{"formula": "GaAl7Sb2As6", "sg": "Pmm2", "xc": "r²SCAN50", "remark": "doubtful: it includes the strain energy of another functional's geometry", "GaAl7As8–GaAl7Sb8 mixing energy (Pmm2 endmembers as reference) [meV/atom]": 44.07}